Computed values

Task: estimate the r²SCAN result for LaCu3 (space group R-3m) (on the lattice of SrCu3).
Answer: electronic DOS in a window of about ±0.2 eV centered on the Fermi energy 0.681 states/eV per atom, Fermi-surface average of v_F 4.312 10⁵ m/s, Drude plasma energy ħω_p averaged over directions 4.626 eV, basal-plane Drude plasma energy ħω_p 5.053 eV, Drude plasma frequency for light polarized along c 3.625 eV and direction-averaged ρλ 11.62 10⁻¹⁶ Ω m²

Task: estimate the revTPSS result for YScGa2N4 (space group P4/mmm, No. 123).
Answer: electronic DOS in a window of about ±0.2 eV centered on the Fermi energy 0.099 states/eV per atom

Q: What does PBEsol give for alpha-VIr (space group Cmmm) (remark: doubtful: the average over energy may be far from the value at the Fermi level itself, and can even change the other way)?
A: The electronic DOS in a window of about ±0.2 eV centered on the Fermi energy is 0.669 states/eV per atom.

Task: estimate the r²SCAN result for Hf3NiN (space group Cmcm).
Answer: electronic DOS in a window of about ±0.2 eV centered on the Fermi energy 0.426 states/eV per atom

Task: estimate the PBEsol result for PdSi (space group Cmcm).
Answer: electronic DOS in a window of about ±0.2 eV centered on the Fermi energy 0.269 states/eV per atom, Fermi-surface average of v_F 5.341 10⁵ m/s, Drude plasma energy ħω_p averaged over directions 4.038 eV and direction-averaged ρλ 20.02 10⁻¹⁶ Ω m²

Q: What does r²SCAN give for MoTa2NbC4 (space group Pmmm)?
A: The electronic DOS in a window of about ±0.2 eV centered on the Fermi energy is 0.393 states/eV per atom.

Task: estimate the HSE12s result for Cu3Zn (space group P-6m2, No. 187).
Answer: electronic DOS in a window of about ±0.2 eV centered on the Fermi energy 0.224 states/eV per atom and Fermi-surface average of v_F 12.08 10⁵ m/s

Task: estimate the r2SCAN+rVV10 result for Ba2SbO6 (space group Fm-3m, No. 225) (remark: doubtful: a missing or small moment may come from starting with too little spin, or none).
Answer: electronic DOS in a window of about ±0.2 eV centered on the Fermi energy 1.414 states/eV per atom

Q: What does HSE06 give for Hf2TaCN (space group R3m, No. 160) (with the lattice vectors of Hf2ZrCN)?
A: The electronic DOS in a window of about ±0.2 eV centered on the Fermi energy is 0.185 states/eV per atom.

Q: What does r²SCAN give for TiNbSb (space group I4/mmm)?
A: The electronic DOS in a window of about ±0.2 eV centered on the Fermi energy is 0.667 states/eV per atom.

Q: What does r²SCAN give for Sc2PdAu3 (space group P4mm, No. 99)?
A: The electronic DOS in a window of about ±0.2 eV centered on the Fermi energy is 0.442 states/eV per atom.

Q: What does HISS give for CaTiAu2Ge (space group I-4m2, No. 119)?
A: The electronic DOS in a window of about ±0.2 eV centered on the Fermi energy is 0.400 states/eV per atom.